Simulation summary

methyl-terminated amorphous SiO2 with residual OH (2.8 Si-CH3 and 1.4 OH per nm²), a model of SiOCH, reaction Mo(CO)6 → Mo(CO)5* + CO, in-plane cell area 1.45 nm², pressure of the gas 10 Pa; transition-state theory on r2SCAN+rVV10 (remark: this method missed its lab check on sticking probabilities; one patch of a glass that a learned potential made; the slab may have a lower form); log10 of the net rate per site in s⁻¹, ignoring competing reactions (150 °C): -9.5; log10 of the net rate per site in s⁻¹, ignoring competing reactions (250 °C): -7.6; log10 of the net rate per site in s⁻¹, ignoring competing reactions (350 °C): -6.2; log10 of the net rate per site in s⁻¹, ignoring competing reactions (450 °C): -5.2
indium-doped wurtzite Ga0.75Sc0.25N (16.7% of cation sites), fully relaxed, single Ga28Sc12In8N48 SQS; GGA-PBEsol (remark: not checked against measurements); static permittivity perpendicular to c (at fixed strain): 11.38; static permittivity along c (at fixed strain): 13.53